formula	symmetry	case	functional	remark	result
single iridium adatom on two pseudomorphic layers of Rh on Ir(111)	-	-	RPBE	the same calculation in r2SCAN+rVV10 missed its lab check on metal adatoms; functionals disagree on its spin; the added element's arrangement is assumed	adsorption energy from the free atom (negative if bound) -4.687 eV
amorphous In-Ga-Zn oxide (In:Ga:Zn = 10:1:1)	-	O atom (bonded to 2 In, 1 Ga and 1 Zn; 3.81 Å from the defect) at interstitial H (charge -1; as a hydroxyl; nearest metals Zn at 2.5 Å, In at 2.6 Å, In at 2.7 Å, In at 3.4 Å and In at 3.6 Å)	LAK on r²SCAN geometries	such values missed their lab check; a learned potential made the glass; it may ionize in a larger cell; metals trap two of the electrons, and in HSE06 such forms are almost never as stable as charge +1; includes a lasting rearrangement of the glass	quadrupole coupling C_Q of ¹⁷O 2.55 MHz
α-aluminium oxide	#167	C_Al–N_O, charge -2, atom: N with 1 C at 1.22 Å and 3 Al at 1.91 to 2.10 Å, part of the defect	DFT (r2SCAN)	-	Bader charge of N (ground state) -2.00 e
IGZO (ZnInGaO4)	#160	Zr_In defect, ordered structure, +1 charge state, defect concentration 1×10²⁰ cm⁻³, electron-phonon scattering neglected	HSE06 (partly with r²SCAN force constants) + T-matrix and Boltzmann transport	the same calculation in r2SCAN missed its lab check on dopants that give free carriers; the defect's scattering is probably a little low; the change in the bonds probably reaches beyond the atoms calculated; the real, disordered material conducts heat much less well	mean phonon-defect scattering rate from the force-constant change alone (0.5 THz) 0.0062 ns⁻¹; mean phonon-defect scattering rate from the force-constant change alone (1 THz) 0.14 ns⁻¹; mean phonon-defect scattering rate from the force-constant change alone (1.5 THz) 23 ns⁻¹; mean phonon-defect scattering rate from the force-constant change alone (2 THz) 2.0 ns⁻¹; mean phonon-defect scattering rate from the force-constant change alone (3 THz) 39 ns⁻¹; mean phonon-defect scattering rate from the force-constant change alone (4 THz) 38 ns⁻¹
wurtzite GaN	P63mc	Al on Ga's site next to F on N's site, in its lowest form at each charge	hybrid DFT (HSE06)	its two charges lie on unlike sites or axes; not checked against measurements	transition level above the valence band top at a hydrostatic volume change of -1.5% (+2/0) 2.566 eV; transition level above the valence band top at a hydrostatic volume change of +1.5% (+2/0) 2.595 eV; transition level above the valence band top at +2% biaxial strain in the (001) plane (+2/0) 2.616 eV; transition level above the valence band top at -1% strain under uniaxial stress along [100] in the most favourable orientation (+2/0) 2.469 eV; transition level above the valence band top at +1% strain under uniaxial stress along [100] in the most favourable orientation (+2/0) 2.557 eV
CF2 adsorbed on hydroxylated rutile SnO2(110), with 4.7 terminal OH and 4.7 bridging OH per nm²	-	coverage 0.78 per nm², intact	rev-vdW-DF2//r²SCAN+rVV10	not checked against measurements; depends on the slab's thickness; at best metastable, as a reacted form is lower in r2SCAN+rVV10; a bond of the surface opens	adsorption energy (negative if bound) -1.48 eV
gaseous Os(PF3)4	-	-	r²SCAN-D4//PBE0-D3(BJ)	-	energy of the triplet relative to the singlet 26.0 kJ/mol
gas-phase ion-pair formation e⁻ + MoCp(NH2) → Mo(NH2)⁺ + Cp⁻ + e⁻	-	-	B2GP-PLYP-D3(BJ)//ωB97X-D3(BJ)	not checked against measurements	thermochemical threshold energy at 0 K 9.02 eV